Task: estimate the r²SCAN+rVV10 result for Sr$_2$B$_2$S$_5$ (space group P1, #1).
Answer: bulk over shear modulus 2.12, longitudinal sound speed 4.05 km/s, transverse sound speed 2.18 km/s, mean sound speed 2.43 km/s, Debye temperature 248 K and minimum lattice thermal conductivity 0.55 W/(m K)

Task: estimate the r2SCAN result for PdCu$_2$Ag (space group Fm$\bar{3}$m, #225).
Answer: states at the Fermi level 0.28 per eV per atom

Q: What does r2SCAN give for Yb$_2$Os$_2$O$_7$ (space group Imma, #74)?
A: The nearest neighbours (Os–O) is 1.95 Å and the nearest neighbours (Yb–O) is 2.16 Å.

Q: What does r2SCAN give for FeRh$_4$Zn$_2$Ga (space group P4/mmm, #123)?
A: The permittivity at 633 nm (ε1) is 2.2 and the permittivity at 633 nm (ε2) is 24.

Task: estimate the r2SCAN result for NaPbP$_3$O$_9$ (space group P$\bar{1}$, #2).
Answer: mean Bader basin volume (Na) 8.4 Å³, mean Bader basin volume (Pb) 20.8 Å³, mean Bader basin volume (P) 2.9 Å³ and mean Bader basin volume (O) 16.5 Å³

Task: estimate the r²SCAN+rVV10 result for Ba$_4$TeI$_4$ (space group C2/m, #12).
Answer: interband ε2 (3 eV) 0.28 and interband ε2 (5 eV) 2.9

Q: What does r²SCAN+rVV10 give for Tl3Ca2CeS6 (space group C2/m)?
A: The states at Fermi level with spin-orbit coupling is 0.56 per eV per atom.

Q: What does HSE06 give for PaRhSbH (space group P3m1, #156)?
A: The calculated least direct gap is 0.82 eV, the calculated band gap with spin-orbit coupling is 0.35 eV and the calculated least direct gap with spin-orbit coupling is 0.58 eV.

Task: estimate the r2SCAN result for Sc$_2$MgZn$_3$ (space group P$\bar{3}$m1, #164).
Answer: interband ε2 (0.5 eV) 83, interband ε2 (0.75 eV) 47, interband ε2 (1 eV) 31, interband ε2 (1.25 eV) 22, interband ε2 (1.5 eV) 16 and interband ε2 (2 eV) 15

Task: estimate the r2SCAN result for Na3BiCd2O6 (space group C2/m).
Answer: hole mass (along b) 3.8 m_e, hole mass (at 2° from a) 5.2 m_e and hole mass (at 2° from the normal to the ab plane) 10 m_e

Q: What does r2SCAN give for BaRh$_3$Ga$_2$ (space group P6/mmm, #191)?
A: The interband ε2 (3 eV) is 7.7 and the interband ε2 (5 eV) is 5.4.

Task: estimate the r2SCAN result for U2C2S (space group C2/c).
Answer: sizes of spin moments (with spin-orbit coupling, U) 1.54 μB

Q: What does r²SCAN+rVV10 give for Pd$_2$PtTe$_6$ (space group C2/m, #12)?
A: The colour CIELAB (L*) is 79, the colour CIELAB (a*) is 0.00, the colour CIELAB (b*) is -1 and the colour CIELAB (C*) is 1.

Q: What does r2SCAN give for HfRhAl5 (space group P4/mmm)?
A: The plasma frequency is 5.41 eV, the rms Fermi velocity is 8.19 ×10⁵ m/s, the resistivity times mean free path is 14.2 ×10⁻¹⁶ Ω m², the lowest plasma frequency is 4.20 eV, the highest plasma frequency is 5.92 eV and the resistivity times mean free path along best axis is 11.9 ×10⁻¹⁶ Ω m².

Q: What does r²SCAN+rVV10 give for CuNb4Se8 (space group C2/m)?
A: The reflectance (450 nm) is 41 %, the reflectance (550 nm) is 38 %, the reflectance (633 nm) is 36 % and the reflectance (650 nm) is 35 %.

Task: estimate the r²SCAN shifted to the HSE06 gap result for LiEuP4O12 (space group C2/c).
Answer: refractive index at long wavelengths 1.58, electronic permittivity 2.50, refractive index at 589 nm 1.60, birefringence at long wavelengths 0.044, birefringence at 589 nm 0.050 and Abbe number 50

Task: estimate the r2SCAN result for Sr$_2$Rh$_3$ZnGa$_4$ (space group P$\bar{4}$m2, #115).
Answer: volume 19 Å³/atom

Task: estimate the r2SCAN result for CsNpVO6 (space group Imma).
Answer: nearest neighbours (V–O) 1.82 Å, nearest neighbours (Np–O) 2.03 Å and nearest neighbours (Cs–O) 3.20 Å

Task: estimate the r2SCAN result for BiGeSbO$_6$ (space group P312, #149).
Answer: bulk modulus 159 GPa

Task: estimate the r2SCAN result for La$_2$Rh$_3$In (space group R$\bar{3}$m, #166).
Answer: width of hyperbolic range 0.00 eV and mean interband ε2 from 800 to 2500 nm 35

Q: What does r2SCAN give for MnAmS$_3$ (space group Pnma, #62)?
A: The energy of formation is -1.5 eV/atom.

Task: estimate the r2SCAN result for Sc$_4$GeSiC$_2$ (space group P$\bar{6}$m2, #187).
Answer: states at the Fermi level 0.17 per eV per atom

Q: What does r2SCAN give for KCd2IO6 (space group R3)?
A: The mean Bader charge (K) is 0.85 e, the mean Bader charge (Cd) is 1.36 e, the mean Bader charge (I) is 3.59 e and the mean Bader charge (O) is -1.19 e.

Task: estimate the HSE06 result for Ni2AlO2(BO3) (space group Pbam).
Answer: calculated least direct gap 4.81 eV

Q: What does r²SCAN+rVV10 give for SrPb$_2$Sb$_2$ (space group R$\bar{3}$m, #166)?
A: The field gradient Vzz (Sb) is -8.13 ×10²¹ V/m², the field gradient's asymmetry (Sb) is 0.00, the quadrupole coupling size (Sb) is 107 MHz and the highest NQR line (Sb) is 32.0 MHz.

Task: estimate the r²SCAN+rVV10 result for Rb$_4$H$_2$S (space group I4$_1$/amd, #141).
Answer: electron mass (in the ab plane) 1.8 m_e and electron mass (along c) 17 m_e

Task: estimate the r2SCAN result for Zr$_4$AgAuC$_2$ (space group Amm2, #38).
Answer: shear modulus 61.8 GPa, Young's modulus 163 GPa, Poisson ratio 0.32, density 8.61 g/cm³, hydrostatic bulk modulus 152 GPa and universal anisotropy index 1.2

Task: estimate the r2SCAN result for RhIrO$_4$ (space group Cmmm, #65).
Answer: log moment slope with log volume 1.52 and hydrostatic bulk modulus 272 GPa

Task: estimate the r2SCAN result for Mg2Au3 (space group Fdd2).
Answer: absorption of a small sphere in water (400 to 700 nm) 14 μm²/μm³ and absorption of a small sphere in water (700 to 1350 nm) 3.1 μm²/μm³

Task: estimate the r2SCAN result for CaY$_5$Zn$_6$ (space group Cmmm, #65).
Answer: mean Bader charge (Ca) 1.30 e, mean Bader charge (Y) 1.49 e and mean Bader charge (Zn) -1.45 e

Task: estimate the r²SCAN + spin-orbit coupling result for V3Ni2Rh3 (space group Pmmm).
Answer: orbital moments (spins along a, Ni) 0.002 μB and orbital moments (spins along c, Ni) 0.003 μB

Task: estimate the r2SCAN result for Sc$_3$Se$_3$S (space group I4$_1$32, #214).
Answer: states at the Fermi level per eV per atom of its element (Sc 3d) 0.80, states at the Fermi level per eV per atom of its element (Se 4p) 0.11 and states at the Fermi level per eV per atom of its element (S 3p) 0.039